With rev-vdW-DF2, we obtain for MoO2I2 adsorbed on Mo(110) already carrying 5.3 I adatoms per square nanometre (slab cell with a surface area of 1.12 nm²) (remark: this method missed its lab check on clean surfaces; the layer rearranges into a higher form than its reference, and a lower one may exist) an adsorption energy E_ads (negative = bound) of -3.22 eV.